Simulation summary

Crystal & Symmetry & System & Theory & Remark & Result \\
\hline
Y2CAt2 & P-3m1 & - & r²SCAN+D3(BJ) & - & formation energy from the elements -1.21 eV per atom \\
Ta7Co & Im-3m & - & r2SCAN & - & unit-cell edge length a 6.482 angstrom; ρ$_{calc}$ 16.17 g cm⁻³; ⟨d$_{NN}$⟩ 2.807 angstrom \\
Cs2KIrO6 & Fm-3m & - & LDA & without LO-TO splitting & highest phonon wavenumber at q = 0 (without LO–TO splitting) 812 1/cm \\
AlB2-type chromium diboride & P6/mmm & biaxial ε$_∥$ = +1%, (0001) plane & PBEsol+DMFT & - & maximum PM-phase persistent d-shell moment 0.755 μ_B; largest unscreened (instantaneous) d-shell local moment 2.010 μ_B; quasiparticle mass renormalisation 1.794 \\